First-principles data

r2SCAN gives ordered Sn₀.₂Ge₀.₂Si₀.₆ (space group Imm2, orthorhombic) a V/N of 23.2 Å³/atom.

PBEsol gives YVIr₂Sb₂ (space group Pmn2₁, orthorhombic) a hole conductivity effective mass (directional harmonic mean) of 0.775 m₀.